Compound & Symmetry & Method & Result & measured \\
\hline
Ni$_{2}$B & I4/mcm & DFT-LDA & lattice constant a 4.871 Å; lattice constant c 4.174 Å & a = 4.99, c = 4.245 Å (CuAl2 type (C16), X-ray diffraction) \\
γ′-Fe$_{4}$N & Pm$\bar{3}$m & PBE0 & formation energy -0.06 eV per atom & formation enthalpy = -2.55 kcal/mol (298 K) \\